At the PET-MAD-S 1.6 (machine-learned potential) level, AlB₃N₄ (P4̄3m) shows an alloy formation enthalpy from the F4̄3m parent compounds BN and AlN of 307.8 meV/atom.